Calculated properties

ZrTiN (Cmmm), neutral Zr vacancy (V_Zr), 24-atom host supercell; DFT (PBEsol); average outward displacement of the defect's nearest neighbors 0.033 Å; largest displacement of a host atom 0.074 Å
InAlSbAs (P3m1), neutral In vacancy (V_In) (next to 4 Sb), 36-atom host supercell; r2SCAN meta-GGA; average outward displacement of the defect's nearest neighbors -0.535 Å; largest displacement of a host atom 0.629 Å
ScInAl2N4 (I-4), neutral Sc vacancy (V_Sc), 32-atom host supercell; DFT (PBEsol); average outward displacement of the defect's nearest neighbors 0.388 Å; largest displacement of a host atom 0.391 Å
GeBiSbTe4 (R3m), neutral Sb vacancy, 28-atom cell; rev-vdW-DF2; average outward displacement of the defect's nearest neighbors -0.041 Å; largest displacement of a host atom 0.404 Å
TlBiSe2 (R-3m), neutral Bi-on-Tl antisite (Bi_Tl), +1.2% biaxial strain in the (0001) plane of the ordered structure, 28-atom supercell; DFT (PBEsol); average outward displacement of the defect's nearest neighbors -0.176 Å; largest displacement of a host atom 0.188 Å
Ta6CN2 (P312), neutral N vacancy (V_N) (site 2 of 2), 27-atom host supercell; DFT-LDA; average outward displacement of the defect's nearest neighbors 0.011 Å; largest displacement of a host atom 0.036 Å
rutile-type CaBr2 (P42/mnm), neutral Br vacancy (V_Br), 24-atom host supercell; r2SCAN meta-GGA; average outward displacement of the defect's nearest neighbors -0.119 Å; largest displacement of a host atom 0.126 Å
TiNbCo4 (F-43m), neutral Nb-on-Ti antisite (Nb_Ti), 24-atom host supercell; DFT (PBE); average outward displacement of the defect's nearest neighbors 0.009 Å; largest displacement of a host atom 0.022 Å
Ba2ZrTiO6 (Fm-3m), neutral Ti vacancy (V_Ti), 40-atom host supercell; DFT-LDA; average outward displacement of the defect's nearest neighbors 0.108 Å; largest displacement of a host atom 0.108 Å
W2Se3Te (P3m1), neutral Se vacancy (V_Se) (site 2 of 3), 24-atom host supercell; rev-vdW-DF2; average outward displacement of the defect's nearest neighbors -0.118 Å; largest displacement of a host atom 0.147 Å
Sb2SeTe2 (R3m), neutral Te-on-Sb antisite (Te_Sb) (next to 6 Te), 35-atom host supercell; PBE+D3(BJ); average outward displacement of the defect's nearest neighbors 0.033 Å; largest displacement of a host atom 0.063 Å
CsRbO6Cl2 (R3m), neutral Cl vacancy (V_Cl) (site 2 of 2), 30-atom host supercell; DFT (PBE); average outward displacement of the defect's nearest neighbors -0.481 Å; largest displacement of a host atom 1.582 Å
α-cristobalite SiO2 (P41212), neutral Si vacancy, 24-atom cell; DFT (PBE); average outward displacement of the defect's nearest neighbors -0.154 Å; largest displacement of a host atom 0.516 Å
HfZrTi2O8 (I-4), neutral Hf-on-Ti antisite (Hf_Ti) (site 2 of 2), 24-atom host supercell; DFT (PBE); average outward displacement of the defect's nearest neighbors 0.130 Å; largest displacement of a host atom 0.161 Å
Ge3Si5 (Pmm2), neutral Si-on-Ge antisite (Si_Ge) (site 2 of 3), 32-atom host supercell; DFT (PBEsol); average outward displacement of the defect's nearest neighbors -0.037 Å; largest displacement of a host atom 0.039 Å
tetragonal rutile VO2, neutral O vacancy (Vac_O), 24-atom host supercell; DFT (PBEsol); average outward displacement of the defect's nearest neighbors 0.324 Å; largest displacement of a host atom 0.384 Å